First-principles data

HSE06 predicts that an N vacancy near the interface of SiO<sub>2</sub> on the polar faces of GaN (5.9 Å into the GaN from interface 2, the N face, (000-1), of GaN against SiO2, at a site bonded to 4 Ga) (remark: one site in one model) has a nearest Ga–Ga spacing across the vacancy for q = 0 of 2.96 Å and a largest local magnetic moment by Hirshfeld analysis, on Ga, charge state 0 of 0.22 μB.